Q: What does SevenNet-0 (machine-learned potential) give for Ru incorporated on the Ta sublattice in Ba₂BiO₆Ta [#148] (1/4 substitution)?
A: The energy of substitution is 7.28 eV.

Q: What does vdW-DF-cx give for Rb4Al3InGa2 [Imm2] (remark: doubtful: it includes the strain energy of another functional's geometry)?
A: The enthalpy of mixing ΔH_mix from the Imm2 end members Rb₄Al₅In and Rb₄InGa₅ is -20.04 meV/atom.

Task: estimate the PBEsol+DMFT result for Hf2NiAs [P21/m].
Answer: maximum dynamically screened moment of a d shell in the paramagnetic state 0.054 Bohr magnetons, max. instantaneous d moment 1.053 Bohr magnetons and QP mass enhancement 1.082

Task: estimate the DFT (PBEsol) result for Ge₂K₂O₇Sr₂ [#147].
Answer: max. Γ phonon freq. (computed cell) 839.4 cm^-1

Q: What does r2SCAN meta-GGA give for the (100) surface of BeAg2SnS4 [I-4] (11.3 Å film)?
A: The specific surface energy is 0.78 J m⁻².

Q: What does r2SCAN meta-GGA give for Co₃RuTa₂ [#166] (remark: doubtful: it includes the strain energy of another functional's geometry)?
A: The formation energy is -0.11 eV per atom.

Task: estimate the PBEsol+DMFT result for vanadium incorporated on the Zn sublattice in B1 OZn (6.25% V substitution).
Answer: maximum dynamically screened moment of a d shell in the paramagnetic state 2.939 Bohr magnetons and max. instantaneous d moment 3.014 Bohr magnetons

Task: estimate the HSE06 hybrid DFT result for the neutral Ge vacancy in CaGeN [#129] (simulation box of 24 atoms).
Answer: DOS within ~0.4 eV of EF 0.158 states/eV per atom

Task: estimate the DFT (PBEsol) result for a neutral Ge antisite on the Ru site in CoGeMgRu [#216] (relative to the pure elements, supercell of 32 atoms).
Answer: E_f 1.17 eV

Task: estimate the optPBE-vdW result for Al₅Rh₄Ru [#123].
Answer: DOS within ~0.2 eV of EF 0.228 states/eV per atom

Q: What does AM05 give for the neutral Bi vacancy in AuBi₂Pt [#166] (relative to the pure elements, supercell of 28 atoms) (remark: doubtful: it includes the strain energy of another functional's geometry)?
A: The E_f is 0.55 eV.

Q: What does HSE06 hybrid DFT give for a neutral Pd-on-Zn antisite (8-fold site) in HfPdZn4 [P4/mmm] (24-atom cell)?
A: The DOS within ~0.4 eV of EF is 0.383 states/eV per atom.